Simulation summary

With HSE06+D3, we obtain for C12H10N2Te2 (P1) (remark: doubtful) a CBM effective mass of 2.75 m0. With DFT-LDA, we obtain for orthorhombic Mg4SSe2Te (Ama2, #40) a CBM effective mass of 0.20 m0. Calculations on Ba2AsH (P4/nmm) with r2SCAN meta-GGA yield a CBM effective mass of 0.30 m0. Calculations on triclinic KGaBr6 (P1, #1) (-2% uniaxial strain along [001]) with GGA-PBEsol (remark: doubtful) yield a CBM effective mass of 1.96 m0. Calculations on orthorhombic rubidium lead bromide (Pnma, #62) (on the lattice of CsPbBr3) with r2SCAN meta-GGA yield a CBM effective mass of 0.66 m0. With GGA-PBEsol, we obtain for orthorhombic CaLaAuSSe2 (Cmcm, #63) a CBM effective mass of 0.21 m0. With GGA-PBEsol, we obtain for tetragonal ZnCdTe2 (P-4m2, #115) (-1.5% uniaxial strain along [110]) a CBM effective mass of 0.07 m0. With HSE06 hybrid DFT, we obtain for tetragonal Ba2SeH2 (I4/mmm, #139) (+0.8% uniaxial strain along [100]) a CBM effective mass of 0.46 m0. With r2SCAN meta-GGA, we obtain for monoclinic KAuCdSe2 (P2/c, #13) a CBM effective mass of 0.36 m0. With rVV10, we obtain for triclinic C2H8ClNOGe (P-1, #2) a CBM effective mass of 1.14 m0. Calculations on anatase hafnium oxide (I4_1/amd, #141) with r²SCAN+SOC yield a CBM effective mass of 0.62 m0. Calculations on monoclinic zirconium titanate (P2/c, #13) with r2SCAN meta-GGA yield a CBM effective mass of 2.06 m0. With GGA-PBEsol, we obtain for monoclinic Li2CdSiS2Te2 (C2, #5) a CBM effective mass of 0.20 m0. Calculations on tetragonal Na2ZnSnSe4 (I-42m, #121) with HSE06 hybrid DFT yield a CBM effective mass of 0.21 m0. With GGA-PBEsol, we obtain for SiGe (P3m1) a CBM effective mass of 0.27 m0. Calculations on orthorhombic Li2AuTaSe2S2 (Fmm2, #42) with r²SCAN+SOC yield a CBM effective mass of 0.37 m0.